Calculated properties

O4Sn2Zr (P42/mbc) / PBEsol (remark: without LO-TO splitting) / maximum zone-center phonon frequency (no LO-TO splitting) 631 cm^-1
AuCa2IO2 (R-3m), (10-10)-plane biaxial strain: +1.5%, cell clamped out of plane / r2SCAN / mean distance to the closest neighbouring atom 2.340 Å / distance from oxygen to the closest atom in its first coordination shell 2.023 Å / largest O–ligand distance in the first coordination shell 2.023 Å
Ni4Pt5Rh (P4/mmm) / HISS / degree of spin polarisation around EF -29.20 % / maximum spin magnetic moment on a single atom 1.504 μ_B
AuCuPtSc (Pmmm), ε_biax = +2.25% in the (001) plane / r2SCAN (remark: doubtful) / lattice parameter a 3.985 Å / c 4.016 Å
GaPSi (R3m) / BLYP / hole effective mass mh* harmonically averaged over directions 0.214 m_e
Hf4Mn5Zr (P4/mmm) / PET-OMat-S (machine-learned potential) / B0 133 GPa
AuInNi2Sn4 (P-3m1), ε_biax = -1% in the (11-20) plane / r2SCAN / atomic volume 20.4 Å³/atom
Y4Si5Ge (C2/m), +1% uniaxial strain along [001] / r2SCAN / largest Si–ligand distance in the first coordination shell 3.027 Å / strain averaged over the two transverse directions -0.214 %
H6MgPbSr (P3m1), [0001]–[1-100] shear strain: +2.4% / WC / calculated Eg^dir 1.972 eV
Pb3CdS4 (Amm2) / rev-vdW-DF2 / calculated bandgap energy 0.61 eV
MgRu2Ta (Fm-3m) / HSE06 / atomic volume 14.9 Å³/atom
Pd6SbTe2 (I4mm) / PET-OMat-S (machine-learned potential) / atomic volume 19.6 Å³/atom
O6SrTa2 (P4/mmm) / HLE17 / calculated Eg^dir 2.926 eV; vs expt.: O6SrTa2 (orthorhombic, Pnma): band gap 4.4 eV
Mn2RuGa3 (P4/mmm) / MS-PBEl / electronic density of states near the Fermi level (within about 0.4 eV) 0.572 states/eV per atom / maximum spin magnetic moment on a single atom 3.408 μ_B
AgRu7 (Fm-3m) / N12 / modulus of rigidity (Hill average) 163.4 GPa / Young's modulus (Voigt–Reuss–Hill average) 412.5 GPa / elastic stiffness constant C11 450.5 GPa / elastic stiffness constant C12 208.0 GPa / elastic stiffness constant C44 199.6 GPa / Voigt-Reuss-Hill Poisson ratio ν_VRH 0.262
PtAuO2 (P2/m) / SevenNet-0 (machine-learned potential) / modulus of rigidity (Hill average) 21.52 GPa / Young's modulus (Voigt–Reuss–Hill average) 59.14 GPa / Voigt-Reuss-Hill Poisson ratio ν_VRH 0.374 / isotropic aggregate VP 2.981 km/s / vt (polycrystal) 1.336 km/s / θD from the mean sound velocity 183.6 K